First-principles data

r2SCAN run on cubic Laves phase EuPd2 finished: colour parameter L* = 80, a* coordinate in CIELAB color space = -4, CIELAB yellow-blue coordinate b* = 1, metric chroma C*_ab = 4
r²SCAN + spin-orbit coupling run on AgV2Te4 (No. 141) finished: orbital magnetic moment of silver with spins along c = 0.005 Bohr magnetons, orbital magnetic moment of vanadium with spins along c = -0.046 Bohr magnetons, μ_orb of Ag (spins ∥ a) = 0.006 Bohr magnetons, μ_orb of V (spins ∥ a) = -0.032 Bohr magnetons
r²SCAN+U run on Tl3BaMn2F9 (No. 164) finished: formation enthalpy = -2.75 eV per atom
r²SCAN+rVV10 run on Rb2AgBr3 (No. 62) finished: hole effective mass along [010] = 3.1 m_0, hole effective mass along [100] = 45 m_0